{"formula": "ordered Mg0.5Zn0.5O", "sg": "No. 46", "expt.": "Mg0.5Zn0.5O (alloy): band gap 4.5 eV (film)", "xc": "DFT-PBEsol", "calculated largest Eg near the Fermi energy [eV]": 1.738, "calculated E_LUMO − E_HOMO [eV]": 1.738}